Calculated properties

LDA gives a 6-layer stack of MoS2 in AbA BcB CaC AbA BcB AbA stacking (sites lettered from the bottom, anions in capitals) (remark: not checked against measurements) a spacing between the facing atomic planes of layers 1 and 2 (from the bottom) of 2.889 Å, a spacing between the facing atomic planes of layers 2 and 3 (from the bottom) of 2.894 Å, a spacing between the facing atomic planes of layers 3 and 4 (from the bottom) of 2.895 Å, a spacing between the facing atomic planes of layers 4 and 5 (from the bottom) of 2.894 Å and a spacing between the facing atomic planes of layers 5 and 6 (from the bottom) of 2.889 Å. LDA predicts that a 3-layer stack of α-In2Se3-type In2S3 (fourfold side down) in AbBcA BcCaB CaAbC stacking (bottom-up stacking notation, uppercase anions) (remark: not checked against measurements; rough, as the gap is nearly or fully closed) has a spacing between the facing atomic planes of layers 1 and 2 (from the bottom) of 2.715 Å and a spacing between the facing atomic planes of layers 2 and 3 (from the bottom) of 2.710 Å. optB86b-vdW gives a GaS multilayer of 4 layers with stacking sequence AbbA, CaaC, AbbA, BaaB (bottom-up stacking notation, uppercase anions) (remark: not checked against measurements) a spacing between the facing atomic planes of layers 1 and 2 (from the bottom) of 3.126 Å, a spacing between the facing atomic planes of layers 2 and 3 (from the bottom) of 3.121 Å and a spacing between the facing atomic planes of layers 3 and 4 (from the bottom) of 3.158 Å.